Simulation summary

[rev-vdW-DF2] atomic H adsorbed on Al-terminated γ-TiAl(110) precovered with 11.0 Cl per nm², 1.37 nm² cell (remark: the surface itself rearranges; the layer rearranges into a lower form than its reference; the layer has a lower arrangement that the search missed; may include a further rebuilding of the surface; the layer is metastable): shortest interfacial H–Al bond, adsorbate H to surface Al = 1.86 Å, shortest interfacial H–Ti bond, adsorbate H to surface Ti = 1.87 Å
[rev-vdW-DF2] AlH(CH3)2 adsorbed on Al-terminated RuAl(100) precovered with 13.0 F per nm², A = 1.07 nm² (remark: the surface itself rearranges): shortest interfacial H–Al bond, adsorbate H to surface Al = 1.69 Å, longest Al-C bond length in the adsorbate = 1.95 Å, length of the Al–H bond in the adsorbed state = 1.80 Å